clean TiN(100) surface, hexanethiol adsorbed, slab cell with a surface area of 1.16 nm² by transition-state theory on optB88-vdW//r2SCAN+rVV10 (remark: not checked against measurements; crowded by its periodic images) → Arrhenius E_a for molecular desorption at 250 °C 1.24 eV, log10 k_des (k_des in s⁻¹) for desorption of the intact molecule at 150 °C 3.8, log10 k_des (k_des in s⁻¹) for desorption of the intact molecule at 250 °C 6.6, log10 k_des (k_des in s⁻¹) for desorption of the intact molecule at 350 °C 8.5, log10 k_des (k_des in s⁻¹) for desorption of the intact molecule at 450 °C 9.8
bare Mo(110), MoO2Cl2 adsorbed on a full inhibitor layer of aniline (bound by aniline → C6H6N* + ½ H2; 2.6 per nm²), less one molecule per cell,, 1.54 nm² cell by transition-state theory on r2SCAN+rVV10 (remark: not checked against measurements; with estimated vibrations) → Arrhenius E_a for molecular desorption at 400 °C 5.55 eV, lg(A/s⁻¹) for desorption of the undissociated molecule, T = 400 °C 18.2, log10 k_des (k_des in s⁻¹) for desorption of the intact molecule at 250 °C -35.3, log10 k_des (k_des in s⁻¹) for desorption of the intact molecule at 400 °C -23.4, log10 k_des (k_des in s⁻¹) for desorption of the intact molecule at 550 °C -15.8
N-MoF₅* on amorphous Si₃N₄ (4.3 NH₂ nm⁻², 4.3 NH nm⁻²) formed from MoF₆ and N-H* by HF elimination, H2 adsorbed, slab cell with a surface area of 1.16 nm² by transition-state theory on optB88-vdW//r2SCAN+rVV10 (remark: not checked against measurements; one patch of a glass that a learned potential made; the precursor's own reaction is doubtful; the slab has a lower form) → Arrhenius E_a for molecular desorption at 250 °C 0.02 eV, log10 k_des (k_des in s⁻¹) for desorption of the intact molecule at 150 °C 12.3, log10 k_des (k_des in s⁻¹) for desorption of the intact molecule at 250 °C 12.4, log10 k_des (k_des in s⁻¹) for desorption of the intact molecule at 350 °C 12.4, log10 k_des (k_des in s⁻¹) for desorption of the intact molecule at 450 °C 12.4
methylated amorphous SiO2 (a model of SiOCH), with 2.8 Si-CH3 and 1.4 OH per nm², HfCl4 adsorbed on a full inhibitor layer of bis(dimethylamino)dimethylsilane (bound by SiMe2(NMe2)2 + H* → SiC4H12N* + C2H7N; 0.7 per nm²), 1.45 nm² cell by transition-state theory on optB88-vdW//r2SCAN+rVV10 (remark: not checked against measurements; one patch of a glass that a learned potential made; the slab may have a lower form; with estimated vibrations) → Arrhenius E_a for molecular desorption at 250 °C 0.54 eV, log10 k_des (k_des in s⁻¹) for desorption of the intact molecule at 150 °C 10.0, log10 k_des (k_des in s⁻¹) for desorption of the intact molecule at 250 °C 11.3, log10 k_des (k_des in s⁻¹) for desorption of the intact molecule at 350 °C 12.1
bare Cu(111), bis(cyclopentadienyl)ruthenium adsorbed on a full inhibitor layer of pyridine (bound by pyridine → C5H4N* + ½ H2; 4.7 per nm²), 1.48 nm² cell by transition-state theory on r2SCAN+rVV10 (remark: not checked against measurements; with estimated vibrations) → Arrhenius E_a for molecular desorption at 250 °C 0.49 eV, lg(A/s⁻¹) for desorption of the undissociated molecule, T = 250 °C 16.3, log10 k_des (k_des in s⁻¹) for desorption of the intact molecule at 150 °C 10.4, log10 k_des (k_des in s⁻¹) for desorption of the intact molecule at 250 °C 11.6, log10 k_des (k_des in s⁻¹) for desorption of the intact molecule at 350 °C 12.3
amorphous Al2O3 with 7.2 OH per nm², MoO2Cl2 adsorbed on a full inhibitor layer of tris(dimethylamino)(methyl)silane (bound by SiMe(NMe2)3 + H* → SiC5H15N2* + C2H7N; 1.8 per nm²), 1.11 nm² cell by transition-state theory on r2SCAN+rVV10 (remark: not checked against measurements; one patch of a glass that a learned potential made; the slab has a lower form; with estimated vibrations) → Arrhenius E_a for molecular desorption at 400 °C 1.23 eV, lg(A/s⁻¹) for desorption of the undissociated molecule, T = 400 °C 18.0, log10 k_des (k_des in s⁻¹) for desorption of the intact molecule at 250 °C 6.1, log10 k_des (k_des in s⁻¹) for desorption of the intact molecule at 400 °C 8.8, log10 k_des (k_des in s⁻¹) for desorption of the intact molecule at 550 °C 10.5
amorphous HfO₂ with 6.7 OH per 100 Å² of surface, HfCl4 adsorbed on a full inhibitor layer of ethanol (bound by EtOH + OH* → C2H5O* + H2O; 5.9 per nm²), slab cell with a surface area of 1.19 nm² by transition-state theory on optB88-vdW//r2SCAN+rVV10 (remark: not checked against measurements; one patch of a glass that a learned potential made; with estimated vibrations) → Arrhenius E_a for molecular desorption at 250 °C 0.62 eV, log10 k_des (k_des in s⁻¹) for desorption of the intact molecule at 150 °C 9.1, log10 k_des (k_des in s⁻¹) for desorption of the intact molecule at 250 °C 10.5, log10 k_des (k_des in s⁻¹) for desorption of the intact molecule at 350 °C 11.5
bare W(110), dichlorobis(cyclopentadienyl)hafnium adsorbed on a full inhibitor layer of acetylacetone (enol) (bound by Hacac → C5H7O2* + ½ H2; 2.7 per nm²), less one molecule per cell,, 1.48 nm² cell by transition-state theory on r2SCAN+rVV10 (remark: not checked against measurements; with estimated vibrations) → Arrhenius E_a for molecular desorption at 250 °C 2.10 eV, lg(A/s⁻¹) for desorption of the undissociated molecule, T = 250 °C 18.8, log10 k_des (k_des in s⁻¹) for desorption of the intact molecule at 150 °C -6.3, log10 k_des (k_des in s⁻¹) for desorption of the intact molecule at 250 °C -1.4, log10 k_des (k_des in s⁻¹) for desorption of the intact molecule at 350 °C 1.8
Ru(0001) (clean surface), (cyclopentadienyl)tris(dimethylamido)hafnium adsorbed on a full inhibitor layer of butylamine (bound by BuNH2 → C4H10N* + ½ H2; 2.5 per nm²), less one molecule per cell,, slab cell with a surface area of 1.57 nm² by transition-state theory on optB88-vdW//r2SCAN+rVV10 (remark: not checked against measurements; with estimated vibrations) → Arrhenius E_a for molecular desorption at 250 °C 1.93 eV, log10 k_des (k_des in s⁻¹) for desorption of the intact molecule at 150 °C 0.9, log10 k_des (k_des in s⁻¹) for desorption of the intact molecule at 250 °C 5.3, log10 k_des (k_des in s⁻¹) for desorption of the intact molecule at 350 °C 8.2